Simulation summary

At the GGA-PBE level, CsRb3H4 (Pm-3m, No. 221) (under uniaxial strain of +1.5% in the [110] direction, other dimensions fixed) shows a ΔE vs. the undeformed cell of -0.022 meV atom⁻¹ and an applied uniaxial stress (σ > 0 for tension) of 0.312 GPa.
According to GGA-PBEsol, Na2La2Ti3O10 (I4/mmm, No. 139) ((001) in-plane biaxial strain of +3%) has a ΔE vs. the undeformed cell of 16.85 meV atom⁻¹ and an average in-plane normal stress (+ tensile, − compressive) of 7.308 GPa.
At the DFT-LDA level, a sheet of Bi3Sb3SeS2Te6 (+1.6% biaxial strain in its plane) shows a ΔE vs. the undeformed cell of 3.722 meV atom⁻¹ and an average in-plane stress σ_2D (+ tensile, − compressive) of 1.235 N/m.
According to DFT-LDA, Pb4SnS3Te2 (I4mm, No. 107) ((001) in-plane biaxial strain of -1.5%) has a ΔE vs. the undeformed cell of 5.601 meV atom⁻¹ and an average in-plane normal stress (+ tensile, − compressive) of -2.123 GPa.
According to CHGNet 0.3.0 (machine-learned potential), Si2CGe (Cm, No. 8) ((010) in-plane biaxial strain of +1%) (remark: doubtful: it relaxed to a cell whose proportions differ from the given one's by over 8%) has a ΔE vs. the undeformed cell of 2.120 meV atom⁻¹ and an average in-plane normal stress (+ tensile, − compressive) of 2.245 GPa.
According to r²SCAN, SnGeC14 (P-4m2, No. 115) ((001) in-plane biaxial strain of -1%) has a ΔE vs. the undeformed cell of 3.424 meV atom⁻¹ and an average in-plane normal stress (+ tensile, − compressive) of -7.059 GPa.
According to SevenNet-l3i5 (machine-learned potential), MgCdTe2 (P-4m2, No. 115) (uniaxial strain ε = -2.4% along [001]) has a ΔE vs. the undeformed cell of 1.210 meV atom⁻¹ and an applied uniaxial stress (σ > 0 for tension) of -0.440 GPa.
At the EAM (force field) level, FePtPdNi (Pmmm, No. 47) (uniaxial strain ε = -2% along [001]) shows a ΔE vs. the undeformed cell of 1.428 meV atom⁻¹ and an applied uniaxial stress (σ > 0 for tension) of -1.710 GPa.
According to MACE-MPA-0 (machine-learned potential), AgCu5Sn2 (Pm) (+3% biaxial strain in the (100) plane, other dimensions held) has a ΔE vs. the undeformed cell of 16.38 meV atom⁻¹ and an average in-plane normal stress (+ tensile, − compressive) of 5.211 GPa.
According to PET-MAD-S 1.6 (machine-learned potential), CoPd3Si4 (Pm, No. 6) ((001) in-plane biaxial strain of +2.4%) has a ΔE vs. the undeformed cell of 11.79 meV atom⁻¹ and an average in-plane normal stress (+ tensile, − compressive) of 5.496 GPa.
At the MACE-MPA-0+D3(BJ) (machine-learned potential) level, MgZn2O3 (Cm, No. 8) ((010) in-plane biaxial strain of -1%) shows a ΔE vs. the undeformed cell of 1.282 meV atom⁻¹ and an average in-plane normal stress (+ tensile, − compressive) of -1.676 GPa.
According to r2SCAN+D3(BJ)-ATM, carobbiite (potassium fluoride) (uniaxial strain ε = +2% along [001]) has a ΔE vs. the undeformed cell of 1.650 meV atom⁻¹ and an applied uniaxial stress (σ > 0 for tension) of 1.368 GPa.
According to PET-OMat-S+D3(BJ) (machine-learned potential), Mo2SSe3 (P-3m1, No. 164) ((0001) in-plane biaxial strain of +1.6%) has a ΔE vs. the undeformed cell of 6.738 meV atom⁻¹ and an average in-plane normal stress (+ tensile, − compressive) of 3.453 GPa.
At the MACE-MPA-0 (machine-learned potential) level, TaNbP2 (Pmm2) (-0.5% biaxial strain in the (010) plane) shows a ΔE vs. the undeformed cell of 0.924 meV atom⁻¹ and an average in-plane normal stress (+ tensile, − compressive) of -1.921 GPa.
At the GFN1-xTB (tight binding) level, GaAl2As3 (Imm2, No. 44) ((001) in-plane biaxial strain of +2%) shows a ΔE vs. the undeformed cell of 4.196 meV atom⁻¹ and an average in-plane normal stress (+ tensile, − compressive) of 1.449 GPa.
According to PET-OMAD-S (machine-learned potential), Fe2GeS2Se (Pc) (-2.4% uniaxial strain along [001]) has a ΔE vs. the undeformed cell of 6.466 meV atom⁻¹ and an applied uniaxial stress (σ > 0 for tension) of -6.245 GPa.